First-principles data

## tetragonal BaAu2P2 (space group I4/mmm)
r²SCAN results
remark: without LO-TO splitting
top zone-centre optical mode: 340 cm^-1